Computed values

Q: What does binary-encounter-Bethe (BEB) theory on Hartree-Fock orbitals with an ωB97M-V threshold give for gaseous BMe2(dmp) (name: (3-dimethylaminopropyl)dimethylborane) (remark: this method missed its lab check)?
A: The peak total electron-impact ionization cross section is 23.2 Å².

Q: What does DD-RSH-CAM give for an interstitial B atom in stibnite Sb2S3 (#62)?
A: The distance from the B atom to its nearest neighbour, S (charge +3) is 1.91 Å, the distance from the B atom to its nearest neighbour, S (charge +1) is 1.88 Å and the distance from the B atom to its nearest neighbour, S (charge -1) is 1.86 Å.

Task: estimate the r²SCAN+rVV10 result for the band of the skeletal bend at C bonded to O and Ru (mixed with the skeletal bend at Ru bonded to three Al and six C; symmetric Ru-C stretch of C bonded to O and Ru; the 2nd highest in wavenumber of 3 such; 2 modes per cell) at the reacting site after the step Ru(dmbd)(CO)3 → Ru(dmbd)(CO)2* + CO* (dmbd = 2,3-dimethylbutadiene) on uncovered (111) face of aluminum (1.1 nm² cell) (remark: such values missed their lab check in r2SCAN+rVV10; the product may have lower forms).
Answer: harmonic wavenumber (intensity-weighted mean) 453 cm-1 and harmonic wavenumber with D in place of H 453 cm-1

Q: What does ωB97X-D3(BJ) give for the gas-phase oxidative addition Rh(EtCp)(CO) + CH3OH → RhH(CH3O)(EtCp)(CO)?
A: The Hirshfeld charge on the Rh in the product is 0.38 e.

Task: estimate the GGA-PBEsol result for the band of the symmetric Mo-Cl stretch of Cl bonded to two Mo (one mode per cell) at the reacting site after the step MoCl5 → MoCl4* + Cl* on uncovered (110) face of molybdenum (1.1 nm² cell) (remark: not checked against measurements; the product may have lower forms).
Answer: infrared intensity (per cell, field normal to the surface) 0.0 km/mol

Q: What does r²SCAN on HSE06 geometries give for Al on Ti's site next to Ga on Ti's site in rutile TiO2 (P42/mnm) (charge -1, spin 1/2, about C1 symmetry, nucleus: O with 1 Al at 1.96 Å, 1 Ga at 2.06 Å and 1 Ti at 2.19 Å, with the most spin) (remark: this charge is never the stable one; in a test radical the isotropic part was over 25% off the all-electron value)?
A: The isotropic ¹⁷O hyperfine coupling a is -99.1 MHz and the axial ¹⁷O hyperfine coupling b (A∥ = a + 2b) is -119 MHz.

Task: estimate the r²SCAN+rVV10//rev-vdW-DF2 result for the reaction ScCp2Cl* → ScCp2* + Cl* on Al/Sc-terminated Al3Sc(111) precovered with 3.4 CH3CH(CH2)CH3 per nm² (2.03 nm² cell) (remark: the same calculation in rev-vdW-DF2 missed its lab check on clean surfaces' barriers; the barrier may be too high, as the path starts above the reactants' lowest state).
Answer: activation barrier from the adsorbed reactant 1.52 eV and energy of the transition state relative to the gas-phase reactant 0.94 eV

Task: estimate the RPBE result for a lone Ag adatom at a square-microfaceted A step on Pd(111) (remark: the same calculation in r2SCAN+rVV10 missed its lab check on metal adatoms; the slab's magnetism may be an artefact).
Answer: adsorption energy at the step's foot, from the free atom (negative if bound) -2.344 eV

Q: What does harmonic transition-state theory on r²SCAN+rVV10//rev-vdW-DF2 give for the reaction NH* + O* → OH* + N* on Si-terminated CoSi2(111) precovered with 9.9 N per nm² (1.12 nm² cell) (remark: the same calculation in rev-vdW-DF2 missed its lab check on clean surfaces' barriers; the surface itself rearranges; the layer rearranges into a higher form than its reference, and a lower one may exist; an adsorbed state may be short-lived; the program warned about an electronic state; may include a further rebuilding of the surface; a lower minimum lies just before the saddle)?
A: The log10 of the forward rate constant in s⁻¹ (200 °C, per site at unit coverages) is 8.8, the log10 of the forward rate constant in s⁻¹ (300 °C, per site at unit coverages) is 9.6 and the log10 of the forward rate constant in s⁻¹ (400 °C, per site at unit coverages) is 10.2.

Q: What does ωB97M-V/C-PCM//B3LYP-D4 give for the aqueous cleavage of the Sn-O bond of Sn(OH)3-OIn(OH)2(H2O) (a cluster model of an oxide of In, Ga, Zn or Sn, such as IGZO or ITO) by HF2⁻ (3 further explicit waters, etchant at 1 mol/L, a path on which the metal first binds the new group) (remark: this method missed its lab check; the change with temperature is unreliable; the metal has fewer neighbors than in many solids, so may react far more easily than its film; the metal may hold too few waters; ωB97M-V's barriers on metals are below measured ones; forms with a further bridge, which can be much lower, were left out)?
A: The log10 of the Eyring rate per bond in s⁻¹ (80 °C, 1 mol/L of etchant) is 1.5.

Q: What does r²SCAN give for an In atom (bonded to 5 O; to 6 O without the defect; 2.77 Å from the defect) at interstitial H (charge +1; as a hydroxyl; nearest metals In at 2.3 Å, In at 2.5 Å, In at 2.8 Å, In at 2.8 Å and In at 2.8 Å) in In-Ga-O in the amorphous phase (In:Ga at. ratio 2:1) (remark: not checked against measurements; a learned potential made the glass; without the cell's charged background, about 0.2 eV higher per unit of positive charge; with the core hole its sign may differ)?
A: The initial-state In 1s binding-energy shift (relative to its element's mean in the defect-free film) is 0.49 eV and the initial-state In 1s binding-energy shift (relative to the same atom without the defect) is -0.13 eV.

Task: estimate the harmonic transition-state theory on rev-vdW-DF2 result for RuCl2(CO)3* → RuCl(CO)3* + Cl* on Ru/Si-terminated RuSi(110) (CsCl-type) with 4.1 I per nm² already adsorbed (0.97 nm² cell) (remark: this method missed its lab check on clean surfaces' barriers; any barrier to entering the layer is left out; may be too fast, as any rise to the separated fragments isn't counted).
Answer: log10 of the reaction probability per collision from the gas (300 °C, if the layer doesn't block it) 0.0

Q: What does PBEsol ΔSCF on r²SCAN+rVV10 geometries give for an I atom (bonded to Al of the surface) of reacted SiH2I2 (split into H2ISi (on Al and N) and I (on Al)) on bare AlN(10-10) (coverage 1.08 per nm²) (remark: not checked against measurements; other products may be lower)?
A: The core-level I 3d5/2 binding-energy shift (relative to I bonded to Si in gaseous SiH2I2) is -2.04 eV.

Q: What does GGA-PBEsol give for Si diffusion along the symmetric tilt grain boundary of hcp Ru with boundary plane (11-23) and tilt axis [1-100] (remark: the same calculation in r2SCAN missed its lab check)?
A: The activation energy including any defect formation (along [1-100]) is 1.76 eV, the activation energy including any defect formation (along [11-2-2]) is 2.87 eV, the activation energy in the easiest direction minus the bulk's is -2.86 eV and the activation energy in the easiest direction minus the bulk's, plus the segregation energy is -3.92 eV.

Q: What does G0W0@ωB97X-D3(BJ)//ωB97X-D3(BJ) give for gaseous HfCl3(OPh) (name: trichloro(phenoxo)hafnium) (remark: not checked against measurements)?
A: The binding energy of occupied level 7 (counted from the highest, with levels of like energy grouped) is 12.6 eV, the binding energy of occupied level 8 (counted from the highest, with levels of like energy grouped) is 12.7 eV, the binding energy of occupied level 9 (counted from the highest, with levels of like energy grouped) is 13.1 eV, the binding energy of occupied level 10 (counted from the highest, with levels of like energy grouped) is 13.2 eV, the binding energy of occupied level 11 (counted from the highest, with levels of like energy grouped) is 13.4 eV and the binding energy of occupied level 12 (counted from the highest, with levels of like energy grouped) is 13.8 eV.

Q: What does GGA-PBEsol give for the band of the antisymmetric N-H stretch of hydrogen-bonded NH2 bonded to Si (one mode per cell) at the reacting site after the step N-H* + RuCp2 → N-Ru(C5H5)* + CpH on (0001)-oriented β-Si3N4 with 6.0 NH2 and 6.0 NH surface species per nm² (1.5 nm² cell) (remark: not checked against measurements; the product may have lower forms)?
A: The infrared intensity (per cell, field normal to the surface) is 36 km/mol.